Simulation summary

| compound | symmetry | case | theory | remark | p-projected spin magnetization within the atom's PAW sphere [electrons] |
|---|---|---|---|---|---|
| alpha-quartz silica | - | Ge replacing Si, charge -1, spin 1/2, about C1 symmetry, nucleus: O with 1 Si at 1.58 Å and 1 Ge at 1.81 Å, 1.81 Å from the atom with the most spin | HSE | a lower, rearranged state exists | 0.014 |
| monoclinic hafnium oxide | P21/c | Ru replacing Hf, charge 0, spin 1, about C1 symmetry, nucleus: O with 3 Hf at 2.08 to 2.14 Å, 2.68 Å from the atom with the most spin | HSE | - | 0.035 |